Calculated properties

| Formula | System | Method | Remark | Transition level above valence band of ZnO (+4/+3) [eV] |
|---|---|---|---|---|
| O vacancy with added 2 H near the interface of amorphous Al2O3 on ZnO(11-20) | within ZnO, 0.5 Å from interface no. 1 | TASK | one site in one model; a metastable level in HSE06; the passivant doesn't stay bonded at the defect; a nearby site is lower; a lower state of another sort isn't counted; the same calculation in HSE06 missed its lab check | 0.97 |